Calculated properties

We ran r2SCAN+rVV10 on the reaction Si-H + H2O → Si-OH + H2 of one molecule with one Si-H bond in hydrogenated amorphous silicon carbonitride (SiCN:H) with 39% H (modelled as Si36N22C28H54) (at one 1.5 Å bond picked as typical, with the attacked Si bonded to 1 H, 1 N and 2 C, and the leaving H to 1 Si, before the molecule comes) (remark: the glass is a bond-switching model) and found that its Bader charge of the attacked Si is 2.77 e and its Bader charge of the leaving H is -0.67 e.
We ran r2SCAN+rVV10 on the reaction Si-O + HBr → Si-Br + H-O of one molecule with one Si-O bond in amorphous porous organosilicate (SiCOH) with a 2:3 molar ratio of methyl groups to silicon (Si₂₇C₁₈O₄₅H₅₄ structural model) (at one 1.63 Å bond picked for a low product, with the attacked Si bonded to 3 O and 1 C, and the leaving O to 2 Si at an angle of 151° to the bond, in the product) (remark: the glass is a bond-switching model) and found that its Bader charge of the attacked Si is 3.02 e, its Bader charge of the leaving O is -1.47 e, its Bader charge of the molecule's Br is -0.71 e and its Bader charge of the transferred H is 0.64 e.